Calculated properties

Compound	System	Theory	Remark	Core-level W 4f7/2 binding energy (from the Fermi level, calibrated to one measured line) [eV]	Core-level W 4f7/2 binding-energy shift (relative to the substrate's own line) [eV]
bare W(110)	surface W atom (bonded to H and 10 W, and to C of the adsorbate; level with the adsorbate-free surface's top heavy atom; one of 2 alike) beside the adsorbed product of the step InMe3 → InMe2* + Me*, coverage 0.88 per nm²	PBEsol ΔSCF on r²SCAN+rVV10 geometries	its lab check passed, but had no case like this; the product may have lower forms	31.26	-0.13